Computed values

With ωB97X-D3(BJ), we obtain for the metathesis reaction ScBr3 + SiH2Cl2 → ScHBr2 + SiHBrCl2 in the gas phase a Sc-Br distance (reacting bond in the first reactant) of 2.41 Å, a Sc-Br Mayer bond order (reacting bond in the first reactant) of 1.12, a Hirshfeld charge on the Sc in the first reactant of 0.59 e, a Si-H distance (reacting bond in the second reactant) of 1.47 Å, a Si-H Mayer bond order (reacting bond in the second reactant) of 0.94 and a Hirshfeld charge on the Si in the second reactant of 0.35 e.